Simulation summary

According to HSE06, a C vacancy with added 2 H near the interface of nitrided SiO2 on the polar faces of 4H-SiC (3.8 Å into the 4H-SiC from interface 1, the Si face, (0001), of 4H-SiC against nitrided SiO2) (remark: one site in one model; not checked against measurements) has a binding energy (positive if bound) relative to 2 free H atoms (Fermi level at mid-gap of 4H-SiC) of 4.76 eV and a binding energy (positive if bound) relative to 2 free H atoms (Fermi level at the CBM of 4H-SiC) of 4.00 eV.